compound & method & remark & barrier to pass through the sheet from its physisorption well [eV] \\
\hline
isolated NH$_{3}$ molecule on an unsupported h-BN monolayer containing a 13-atom pore (three rings around one B) with one H on each of the 9 rim atoms & RPBE-D3(0) on r²SCAN+rVV10 geometries & r2SCAN+rVV10 missed its lab check on the few such cases measured; partly strain, at r2SCAN+rVV10's lattice constant & 0.022 \\